According to PET-OMat-S (machine-learned potential), ordered Sc₂Hf₀.₅Ti₀.₅Ir₃ (C2/m, No. 12) (under biaxial strain of +1% in the (100) plane, other dimensions fixed) has a lowest optical-branch frequency at the BZ center (negative for an imaginary mode) of 58.90 cm-1.
According to DFT (PBEsol), In1 Ni2 Zn1 (Pmm2, No. 25) (lattice fixed to that of ZnPt₂In) has a lowest optical-branch frequency at the BZ center (negative for an imaginary mode) of 34.58 cm-1.